At the band alignment in G0W0 (on r2SCAN's bands) level, monoclinic ordered Sn0.75Ge0.25S2(001) in P2/m shows an ionisation potential of the most stable crystal face from one-shot GW of 7.64 eV and a G0W0 electron affinity of 5.33 eV.